| crystal | functional | remark | result |
|---|---|---|---|
| Zn migration in bulk Cu | RPBE | the same calculation in r2SCAN missed its lab check | Q (formation + migration) 1.64 eV |
| H diffusion along the (21-31) twin boundary in hcp Ru | RPBE | the same calculation in r2SCAN missed its lab check | activation energy for diffusion along [-12-1-3] (including any defect formation energy) 0.16 eV; activation energy including any defect formation (in the plane, perpendicular to [-12-1-3]) 0.63 eV; activation energy in the easiest direction minus the bulk value -0.34 eV; activation energy in the easiest direction minus the bulk value, plus the segregation energy -0.71 eV |
| Mg migration in bulk Ir | RPBE | the same calculation in r2SCAN missed its lab check | Q (formation + migration) 3.97 eV |